Computed values

Calculations on the reaction Zr* + F* + C2H6(g) → Zr(C2H5)* + HF(g) at a top Zr atom (originally bonded to 6 F) on β-ZrF4 (-111) facet (cell area 1.80 nm²) with r²SCAN+rVV10 (remark: not checked against measurements) yield a reaction energy of the ligand's uptake of 2.36 eV.
Calculations on the reaction AlI* + F* + HI(g) → AlI2* + HF(g) at a top Al atom (originally bonded to 5 F) on AlF3 (amorphous) (cell area 1.39 nm²) with rev-vdW-DF2//r²SCAN+rVV10 (remark: not checked against measurements; one site of one small amorphous model) yield a reaction energy of the ligand's uptake of 0.63 eV.
With r²SCAN+rVV10, we obtain for the reaction Hf(hfac)2* + F* + Hhfac(g) → Hf(hfac)3* + HF(g) at a top Hf atom (originally bonded to 5 F and 1 O) on amorphous HfO2 with 6.7 F per nm² (1.19 nm² cell) (remark: not checked against measurements; a state may be metastable; crowded by its periodic images; one patch of a glass that a learned potential made; the surface is metastable, as it has a lower form) a reaction energy of the ligand's uptake of -0.03 eV.
Calculations on the reaction Cu(tfac)* + Htfac(g) → Cu(tfac)2* + 0.5 H2(g) (tfac = trifluoroacetylacetonate) at the added Cu atom (originally bonded to 3 Cu) on Cu(111) with an adatom (1.37 nm² cell) with r²SCAN+rVV10 (remark: not checked against measurements; a state may be metastable; crowded by its periodic images) yield a reaction energy of the ligand's uptake of -0.65 eV.